formula  system  functional  remark  potential energy (relative to the slab at rest and the projectile far away) [eV]
reconstructed bare β-Si3N4(0001)  one impact of a neutral 15 eV Ar atom, at normal incidence, aiming point 0.1 Å from the highest-lying atom (N), impact line 0.10 Å from top N and 1.47 Å from Si 0.6 Å deeper than the top, slab temperature 0 K, at the maximum of the force on the projectile  DFT (r2SCAN)  not checked against measurements; one trajectory, not a mean  5.98
Si(100)-(2×1), with one Cl on each dimer atom  one impact of a neutral 50 eV Kr atom, incident along the normal, on a line that passes 1.91 Å from Si 1.2 Å below the top and 0.14 Å from Si 2.5 Å below the top, slab at 0 K, at the moment of the greatest force on the projectile  RPBE on r²SCAN geometries  not checked against measurements; one trajectory, not a mean  18.58
clean (110) surface of tungsten  one impact of a neutral 5 eV F atom, perpendicular impact, aimed 0.87 Å laterally from a surface W at the very top and 0.84 Å from a deeper W 2.1 Å beneath the top, 0 K slab, at the instant of greatest force on the projectile  PBEsol on r²SCAN geometries  not checked against measurements; one trajectory, not a mean  1.88